Calculated properties

Compound	System	Functional	Remark	Result
Zr$_{2}$Al$_{2}$O$_{7}$ (amorphous)	reaction Zr-O + H2 → Zr-H + H-O of one molecule with one Zr-O bond, at one 2 Å bond picked for a low product, with the attacked Zr bonded to 6 O, and the leaving O to 3 Zr at angles of 103° and 126° to the bond	rev-vdW-DF2 on r²SCAN+rVV10 geometries	barely checked against measurements; a learned potential made the glass; other bonds change too; probably about 0.2 eV too low, to judge by coupled cluster on molecules; the search is unsure in glasses with a metal; includes the molecule's move from another atom, where it may react more easily; the attacked bond doesn't fully break	activation barrier (from the molecule's lowest state beside the bond) 0.56 eV
otherwise hydrogen-covered InN(0001) surface	reaction Ga(C2H5)3(g) + NH2* → NH(Ga(C2H5)2)* + C2H6(g) (exchange with a surface group; the two bonds swap partners) at a surface In atom, H on three top atoms in four, a neighbouring In bears H, 1.30 nm² cell	r²SCAN+rVV10	not checked against measurements; a higher saddle may lie on the way; a lower path may exist; the saddle covers only a later part of the step; the surface rearranged as it relaxed	activation barrier (from the start of the path) 1.79 eV; transition-state energy (relative to the separated reactants) -0.75 eV
RuAl(110) with 4.0 fluorine atoms per square nanometre on the terrace	etch step *RuF + *F → RuF2(g) (the Ru is an adatom, and takes F from the terrace), 1.00 nm² cell	rev-vdW-DF2//r²SCAN+rVV10	not checked against measurements; its electronic state is in doubt; r2SCAN+rVV10's magnetism here may be an artefact	activation barrier 1.16 eV; reverse barrier (from the adsorbed products) 0.04 eV
Ge(100)-(2×1), with one H on each dimer atom	reaction Ge-H* + SiH2Cl2 → Ge-Cl* + SiH3Cl (ligand's swap with surface hydrogen), 1.28 nm² cell	ωB97M-V//r²SCAN+rVV10 with a CCSD(T) cluster correction	not checked against measurements	activation barrier (from the adsorbed state) 1.64 eV; transition-state energy (relative to the separated reactants) 1.28 eV; reverse barrier (from the adsorbed products) 1.40 eV; overall barrier (largest rise from any state to a later one, desorption included) 1.64 eV
HfO$_{2}$($\bar{1}$11) (monoclinic phase, bare surface)	ligand transfer O* + BBr3 → O-BBr2* + Br*, which hands Br to a top Hf atom (originally bonded to 6 O), 1.31 nm² cell	ωB97M-V//r²SCAN+rVV10	not checked against measurements; a higher saddle may lie on the way	activation barrier (from the adsorbed state) 0.23 eV
α-cristobalite SiO2(101) with 4.9 NH2 per nm²	etch step (*O)3SiF + HF(g) → (*O)2SiF2 + *OH (HF breaking the Si-O back bond), 1.63 nm² cell	HSE06-D3(BJ)//r²SCAN+rVV10	r2SCAN+rVV10 missed its lab check on barriers; the surface is metastable, as it has a lower form	activation barrier (from the adsorbed state) 1.53 eV; transition-state energy (relative to the separated reactants) 0.90 eV; reverse barrier 0.68 eV
β-Si$_{3}$N$_{4}$(0001) with 6.0 × 10^14 cm⁻² NH$_{2}$ and 6.0 × 10^14 cm⁻² NH	etch step (*N)2SiF2 + FNO(g) → (*N)SiF3 + *N(NO) (FNO breaking the Si-N back bond; once the site has reacted with 1 HF; the site also has a dative bond to *NH2), 1.50 nm² cell	HSE06-D3(BJ)//r²SCAN+rVV10	r2SCAN+rVV10 missed its lab check on barriers; a lower path may exist	activation barrier (from the adsorbed state) 0.74 eV; transition-state energy (relative to the separated reactants) 0.41 eV; reverse barrier 1.14 eV
GaN(10-10), with one NH2 on each top Ga and one H on each top N	reaction N-H* + Ti(NMe2)4 → N-Ti(NMe2)3* + HNMe2 (first ligand exchange), 0.99 nm² cell	r²SCAN+rVV10	this method missed its lab check on barriers	activation barrier (from the adsorbed state) 0.79 eV; transition-state energy (relative to the separated reactants) -0.12 eV; reverse barrier (from the adsorbed products) 0.27 eV
Si(100)-(2×1), with one H on each dimer atom	etch step H(g) → H (on the site's neighbour Si), with none of the surface's bonds parted, though Si-Si is stretched to 2.9 Å (the first reaction of H• near the C-Si back bond of (*Si)2(*SiH)CH; C in place of the reacting Si atom), 1.18 nm² cell	r²SCAN+rVV10	this method missed its lab check on barriers; another bond may react more easily; no saddle was found; semilocal DFT tends to lower or remove radicals' barriers	activation barrier (from the start of the path) 0.00 eV
bare Cu(111)	reaction TaCl5 → TaCl4* + Cl* (dissociative adsorption), 0.88 nm² cell	r²SCAN+rVV10	this method missed its lab check on barriers	activation barrier (from the adsorbed state) 0.20 eV; transition-state energy (relative to the separated reactants) -1.41 eV; reverse barrier 0.42 eV; overall barrier (largest rise from any state to a later one) 0.20 eV
otherwise H-terminated 3C-SiC(001)-(2×1) surface	reaction H(g) + Cl* → HCl(g) (abstraction by a radical) at a surface Si atom, a neighbouring Si bears H, 1.52 nm² cell	r²SCAN+rVV10	this method missed its lab check on barriers	activation barrier (from the adsorbed state) 0.40 eV; transition-state energy (relative to the separated reactants) 0.33 eV; reverse barrier (from the adsorbed products) 0.55 eV; overall barrier (largest rise from any state to a later one, desorption included) 0.40 eV
amorphous ZnSnO3	reaction Sn-O + NH3 → Sn-NH2 + H-O of one molecule with one Sn-O bond, at one 2.04 Å bond picked as typical, with the attacked Sn bonded to 6 O, and the leaving O to 2 Sn and 1 Zn at angles of 127° and 128° to the bond	PBE0-D3(BJ) on r²SCAN+rVV10 geometries	barely checked against measurements; a learned potential made the glass; other bonds change too; probably about 0.2 eV too low, to judge by coupled cluster on molecules; the search is unsure in glasses with a metal; includes the molecule's move from another atom, where it may react more easily; a higher saddle may lie on the way	activation barrier (from the molecule's lowest state beside the bond) 1.19 eV
bare Pt(111)	reaction BCl3 → BCl2* + Cl* (dissociative adsorption), 1.07 nm² cell	RPBE//r²SCAN+rVV10	r2SCAN+rVV10 missed its lab check on barriers; its electronic state is in doubt	activation barrier (from the adsorbed state) 0.00 eV; transition-state energy (relative to the separated reactants) 0.37 eV; reverse barrier 0.13 eV; overall barrier (largest rise from any state to a later one) 0.38 eV
hydroxylated cubic bixbyite In$_{2}$O$_{3}$(111) with 3.4 bridging OH groups per nm²	reaction O-Ga(NMe2)2* + H2O → O-Ga(NMe2)(OH)* + HNMe2 (co-reactant's ligand exchange; following O-H* + Ga(NMe2)3 → O-Ga(NMe2)2* + HNMe2; the grafted Ga is bonded to two O of the surface), 1.78 nm² cell	rev-vdW-DF2//r²SCAN+rVV10	r2SCAN+rVV10 missed its lab check on barriers; a higher saddle may lie on the way; the barrier may be largely the molecule's release from another site	activation barrier (from the adsorbed state) 1.47 eV; transition-state energy (relative to the separated reactants) 0.38 eV; reverse barrier (from the adsorbed products) 1.20 eV
otherwise clean AlAs(001)-c(4×4)β	reaction C(CH3)3* → H* + CH2C(CH3)2(g) (β-hydride elimination; the group's β H atom goes to a surface As atom that is two bonds from its site) at the two atoms of one dimer (As-C(CH3)3 and bare As), the dimer is the middle one of its block, 1.28 nm² cell	rev-vdW-DF2//r²SCAN+rVV10	not checked against measurements; a higher saddle may lie on the way; the saddle covers only part of the step	activation barrier 1.20 eV; reverse barrier (from the adsorbed products) 0.33 eV
Y$_{2}$Si$_{2}$O$_{7}$ (amorphous)	reaction Si-O + NH3 → Si-NH2 + H-O of one molecule with one Si-O bond, at one 1.64 Å bond picked as typical, with the attacked Si bonded to 4 O, and the leaving O to 1 Si and 2 Y at angles of 121° and 128° to the bond	PBE0-D3(BJ) on r²SCAN+rVV10 geometries	barely checked against measurements; a learned potential made the glass; other bonds change too; probably about 0.2 eV too low, to judge by coupled cluster on molecules; the search is unsure in glasses with a metal; the highest of 4 saddles; the H passes by way of another atom; includes the molecule's move from another atom, where it may react more easily; a higher saddle may lie on the way	activation barrier (from the molecule's lowest state beside the bond) 2.47 eV
bare GaP(110)	etch step *GaCl2 + HCl(g) → *GaCl2-Cl + H (on 1 P), where Cl is shared with Ga (HCl splitting its H-Cl bond; once the site has reacted with 2 HCl), 1.25 nm² cell	r²SCAN+rVV10	not checked against measurements	activation barrier (from an intermediate) 1.29 eV; transition-state energy (relative to the separated reactants) -0.26 eV; reverse barrier (from an intermediate) 1.66 eV
GeS$_{2}$ (amorphous)	reaction Ge-S + NH3 → Ge-NH2 + H-S of one molecule with one Ge-S bond, at the bond with the lowest transition state found	rev-vdW-DF2 on r²SCAN+rVV10 geometries	barely checked against measurements; a learned potential made the glass; probably about 0.2 eV too low, to judge by coupled cluster on molecules; the attacked bond doesn't fully break	activation barrier (from the molecule's lowest state beside the bond) 1.55 eV
WO$_{3}$(001) (monoclinic phase, bare surface)	ligand transfer O* + CCl4 → O-CCl3* + Cl*, which hands Cl to a top W atom (originally bonded to 5 O), 1.08 nm² cell	HSE06-D3(BJ)//r²SCAN+rVV10	not checked against measurements; the saddle may be that of another motion	activation barrier (from the adsorbed state) 1.58 eV; transition-state energy (relative to the separated reactants) 0.98 eV; reverse barrier 1.56 eV; overall barrier (largest rise from any state to a later one) 1.58 eV
fluorinated α-Al$_{2}$O$_{3}$(0001), θ(F) = 10.2 nm⁻²	ligand transfer F* + SiBr4 → Br* + SiFBr3, which hands Br to a top Al atom (originally bonded to 2 O and 2 F), 1.37 nm² cell	r²SCAN+rVV10	this method missed its lab check on barriers; the starting site has a lower form	activation barrier (from the adsorbed state) 0.55 eV; transition-state energy (relative to the separated reactants) 0.14 eV; reverse barrier (from the adsorbed products) 1.04 eV; overall barrier (largest rise from any state to a later one, desorption included) 0.55 eV
H-covered GaN(0001), with one Sc atom in the nearest like top site that isn't bonded to the site	reaction H* + H* → H2(g) (recombinative desorption) at two neighbouring top atoms (Ga-H and Ga-H), H on three top atoms in four, 1.05 nm² cell	rev-vdW-DF2//r²SCAN+rVV10	r2SCAN+rVV10 missed its lab check on barriers; the saddle may be that of another motion	activation barrier (from an intermediate) 3.09 eV; reverse barrier (from an intermediate) 0.13 eV
adsorbate-free Al(111)	reaction SiH4 → SiH3* + H* (dissociative adsorption), 1.10 nm² cell	rev-vdW-DF2//r²SCAN+rVV10	r2SCAN+rVV10 missed its lab check on barriers; a barrierless path may exist; a higher saddle may lie on the way	activation barrier (from the adsorbed state) 0.72 eV; transition-state energy (relative to the separated reactants) 0.52 eV; reverse barrier 0.41 eV; overall barrier (largest rise from any state to a later one) 0.72 eV
otherwise clean GaAs(001)-c(4×4)β	reaction C(CH3)3* → H* + CH2C(CH3)2(g) (β-hydride elimination; the group's β H atom goes to a surface As atom that is two bonds from its site) at the two atoms of one dimer (As-C(CH3)3 and bare As), the dimer is the middle one of its block, 1.28 nm² cell	HSE06-D3(BJ)//r²SCAN+rVV10	not checked against measurements; a higher saddle may lie on the way; the saddle covers only part of the step	activation barrier 1.44 eV
Ta(110) with a terrace Cl density of 3.3 per nm²	etch step *TaOCl2 + *Cl → TaOCl3(g) (the Ta is an adatom, and takes Cl from the terrace), 1.23 nm² cell	rev-vdW-DF2//r²SCAN+rVV10	not checked against measurements	activation barrier 0.81 eV; reverse barrier (from an intermediate) 0.21 eV; overall barrier (largest rise from any state to a later one, desorption included) 4.39 eV